First-principles data

Calculations on hexagonal Mn2Zr(0001) (P6_3/mmc, hexagonal) with r2SCAN yield a work function of 3.25 eV.
Calculations on the (111) surface of Rh2CoSn (I4/mmm) with r2SCAN yield a work function of 4.31 eV.
With r2SCAN, we obtain for the (10-10) surface of V2CP MAX phase (P63/mmc) a work function of 4.78 eV.
With r2SCAN, we obtain for orthorhombic NiLaGe3(111) (Cmmm, orthorhombic) (spin-paired calculation) a work function of 3.54 eV.
Calculations on orthorhombic VHoB4(211) (Pbam, orthorhombic) with r2SCAN yield a work function of 3.98 eV.
Calculations on orthorhombic GaNi2Lu6(101) (Immm, orthorhombic) (spin-paired calculation) with r2SCAN yield a work function of 3.72 eV.
With r2SCAN, we obtain for C15 Os2La(331) a work function of 3.10 eV.
With r2SCAN, we obtain for the (12-32) surface of Lu2FeAl3 (R-3m) a work function of 3.74 eV.
With r2SCAN, we obtain for orthorhombic RhNi2Sc6(101) (Immm, orthorhombic) (spin-paired calculation) a work function of 3.57 eV.
With r2SCAN, we obtain for triclinic Fe13Ge2(010) (P-1, triclinic) a work function of 4.26 eV.
With r2SCAN, we obtain for orthorhombic Be2Ti3Si3(001) (Cmcm, orthorhombic) a work function of 4.96 eV.
With r2SCAN, we obtain for the (10-11) surface of La2Fe2Co15 (R-3m) a work function of 3.32 eV.
Calculations on rhombohedral TiHfN2(10-14) (R-3m, rhombohedral) with r2SCAN yield a work function of 2.35 eV.
With r2SCAN, we obtain for monoclinic FeMnSi2(10-1) (P2_1, monoclinic) a work function of 4.87 eV.
With r2SCAN, we obtain for orthorhombic GaPt5Mn2(201) (Pbam, orthorhombic) a work function of 5.02 eV.
Calculations on hexagonal Al3RuZr2(21-30) (P6_3/mmc, hexagonal) with r2SCAN yield a work function of 3.91 eV.
Calculations on orthorhombic ZnY2Si3(112) (Fddd, orthorhombic) with r2SCAN yield a work function of 4.11 eV.
With r²SCAN+rVV10, we obtain for orthorhombic Au2Rb6Se(123) (Immm, orthorhombic) a work function of 2.09 eV.
Calculations on tetragonal AlZn7Ca2(112) (P-4m2, tetragonal) with PBEsol yield a work function of 3.84 eV.
With r2SCAN, we obtain for cubic TcTa(210) (Pm-3m, cubic) a work function of 4.06 eV.
With r2SCAN, we obtain for tetragonal Al2Nb3(105) (I4/mmm, tetragonal) a work function of 4.43 eV.
Calculations on hexagonal V3C(11-22) (P6_322, hexagonal) with r2SCAN yield a work function of 4.14 eV.
Calculations on orthorhombic NiTi2Zr(011) (Cmcm, orthorhombic) (spin-paired calculation) with r2SCAN yield a work function of 3.90 eV.
With r2SCAN, we obtain for the (100) surface of CaRu2Ga3 (Cmcm) a work function of 3.13 eV.
With r2SCAN, we obtain for orthorhombic Ga2Ta3Hf(110) (Fmm2, orthorhombic) a work function of 4.05 eV.
Calculations on triclinic Mn5Ge(211) (P-1, triclinic) with r2SCAN yield a work function of 4.38 eV.
With r2SCAN, we obtain for monoclinic FeMnB(20-1) (C2/m, monoclinic) a work function of 4.61 eV.
Calculations on the (210) surface of ZrAuIn (F-43m) with r2SCAN yield a work function of 4.04 eV.
With r2SCAN, we obtain for alpha-niobium hemicarbide(212) (Pnma, orthorhombic) a work function of 3.64 eV.
With r2SCAN, we obtain for orthorhombic CoMn3(221) (Cmcm, orthorhombic) a work function of 4.58 eV.
Calculations on half-Heusler CoNbSb(210) with r2SCAN yield a work function of 4.13 eV.
Calculations on tetragonal Al4Co5Si(105) (P4/mmm, tetragonal) with r2SCAN yield a work function of 4.86 eV.